Calculated properties

| crystal | theory | remark | magnetization M [μ_B/atom] |
|---|---|---|---|
| haydeeite (Cu₃MgO₆H₆Cl₂) | r2SCANh | - | 0.17 |
| full-Heusler MnRu₂Ge | BEEF-vdW | in its own antiferromagnetic order | 0.00 |